First-principles data

r2SCAN+U run on Mg7NiO8 (space group P4/nmm, tetragonal) finished: B0 = 171 GPa
r²SCAN run on Sc3C4 (space group P4/mmm, tetragonal), (110) slab finished: vacuum work function = 2.92 eV
r²SCAN run on CdGa2SnP4 (space group P-42m), (101) surface (remark: may be polar) finished: surface energy per unit area = 0.80 J/m²
r2SCAN, for the best-conducting or the mean polarisation run on rutile iridium(IV) oxide (remark: above a zero of ε1 at 1.79 eV that is too damped to count) finished: lowest plasmon energy (best-conducting or mean polarization) = 8.74 eV
the Boltzmann equation for a metal (r2SCAN, scaled by Ziman's formula, with PBEsol's spin-orbit correction) run on TaMo3 (space group P4/mmm), spin-orbit: if heavy finished: phonon-limited resistivity at 77 K from the Ziman formula (r2SCAN, including any spin-orbit correction) = 0.54 micro-ohm cm
r2SCAN+rVV10 run on Y4TeSe3 (space group I4/mmm, tetragonal) finished: net magnetic moment μ = 0.00 Bohr magnetons per atom
r2SCAN+rVV10 run on In3O4 (space group Fd-3m, cubic) finished: minimum plasma energy over polarizations = 3.10 eV, principal plasma energy ratio ħω_p,mid/ħω_p,max = 1, fraction of incident solar radiation absorbed by a flat surface = 66 %, luminous transmittance in daylight (200 nm film) = 14 %, plasmonic quality factor −ε1/ε2 at 555 nm = 0.00, reflectivity at 555 nm = 7 %
r2SCAN+rVV10 run on RbBa2AlTe4 (space group Pnma, orthorhombic) finished: net magnetic moment μ = 0.00 Bohr magnetons per atom
r2SCAN+rVV10 run on Cs2PtSe12 (space group P213, cubic) finished: E_f = -0.38 eV per atom
r2SCAN+U run on GeMoO4 (space group Cmmm, orthorhombic) finished: calculated density = 6.20 g/cm3, E_hull (compound itself excluded from the hull) = 30 meV per atom
HSE run on Li3Ba2NbP4 (space group P-3m1, trigonal) finished: atomic volume = 24.2 Å3/atom
r²SCAN run on Be7SiN6 (space group P42/nnm, tetragonal), (113) slab finished: ionization potential (IP) = 4.81 eV
r²SCAN run on BaCa2O3 (space group P-3m1) finished: aa component of the lattice thermal conductivity tensor at 300 K (BTE with r2SCAN force constants) = 4.32 W/(m·K), lattice thermal conductivity along the b axis at 300 K (BTE, r2SCAN) = 4.32 W/(m·K), κph ∥ c (300 K, BTE, r2SCAN) = 3.28 W/(m·K), phonon mean free path at 50% cumulative lattice thermal conductivity at 300 K (BTE, r2SCAN) = 9.5 nm, κL (avg., isotopically pure, 300 K, r2SCAN-BTE) = 3.99 W/(m·K), Γ_4ph/Γ_total of heat-carrying phonons at 300 K (r2SCAN, BTE) = 9.8 %
r²SCAN run on AgZn3 (space group P-4m2), (113) surface finished: surface energy per unit area = 0.93 J/m²
r²SCAN run on Os3GaAlSi3 (space group P-1, triclinic) finished: calculated density = 10.95 g/cm3, E_hull (compound itself excluded from the hull) = 10 meV per atom, cohesion energy = 6.05 eV per atom
r²SCAN run on Mg2GeTa2O9 (space group R3c), (01-12) surface finished: surface energy per unit area = 1.44 J/m²